orthorhombic PdV4 [Fmmm, #69]
functional: PBEsol
remark: without LO-TO splitting
highest optical phonon frequency at Γ: 269 cm-1

Si3C2Ge [Imm2]
functional: MACE-MPA-0 (machine-learned potential)
remark: without LO-TO splitting
highest optical phonon frequency at Γ: 588 cm-1